Within GGA-PBEsol, K2Sn4SeS7 [P1] is found to have a CBM effective mass of 0.82 m₀.
C6H2F2N2O [P212121] was studied in DFT-LDA, where its CBM effective mass equals 4.13 m₀.
C20H8S2 [P21/c] (at p = 4.5 GPa) was studied in DFT-LDA, where its CBM effective mass equals 2.59 m₀.
Within GGA-PBEsol, Cs2ZnSi [Cmcm] (-1% (001) biaxial strain) (remark: doubtful) is found to have a CBM effective mass of 0.39 m₀.
Within TPSS, MgAl2Se4 [Aem2] is found to have a CBM effective mass of 0.29 m₀.
Within vdW-DF-cx, KBa2O6I [R-3] (uniaxial strain ∥ [11-20]: +1.6%, transverse dimensions constant) is found to have a CBM effective mass of 0.58 m₀.
Within TASK, LiAlSe2 [I-42d] is found to have a CBM effective mass of 0.40 m₀.
Within GGA-PBEsol, Pb3MgS4 [P4/mmm] (remark: doubtful: the gap is so narrow that the bands may be inverted) is found to have a CBM effective mass of 0.14 m₀.
Na2LiWO3Cl3 [R3] was studied in GGA-PBEsol, where its CBM effective mass equals 2.68 m₀.
Within TASK, ScInBr6 [Fm-3m] is found to have a CBM effective mass of 0.43 m₀.
SnSi5C6 [R3] (under uniaxial strain of -1% in the [0001] direction) was studied in GGA-PBEsol, where its CBM effective mass equals 0.38 m₀.
Ba2InGaO5 [Cm] (+1% (001) biaxial strain) was studied in SG4, where its CBM effective mass equals 0.32 m₀.
UBi2O6 [P-3m1] was studied in HSE, where its CBM effective mass equals 3.32 m₀.
RbLiPbF6 [P312] was studied in HSE, where its CBM effective mass equals 1.08 m₀.
Within GGA-PBEsol, Cu2HgSiSeS2Te [Cm] (under uniaxial strain of +2% in the [001] direction) (remark: doubtful: the gap is so narrow that the bands may be inverted) is found to have a CBM effective mass of 0.11 m₀.
Within DFT-LDA, Bi2Sb2STe5 [R3m] (+2% uniaxial strain along [11-20], other dimensions held) is found to have a CBM effective mass of 0.19 m₀.